Calculated properties

Compound  Case  Theory  Remark  Defect transition energy (+1/0) measured upward from the top of the β-Ga₂O₃ valence band [eV]  Transition level below conduction band of β-Ga2O3 (+1/0) [eV]  E(+1/0) − EV, with EV of amorphous SiO₂ [eV]  Energy from the +1/0 transition level up to the amorphous SiO₂ CBM [eV]
interstitial H near the amorphous SiO₂/β-Ga₂O₃(010) interface  distance to interface 2 = 1.6 Å, in a-SiO₂, CN(O) = 1 at q = +1, CN(Ga) = 1 at q = -1  HSE06  one site in one model; one charge is only metastable; the H stays a proton, with its electrons on the stack's own atoms; this method missed its lab check  4.40  -0.21  4.20  3.27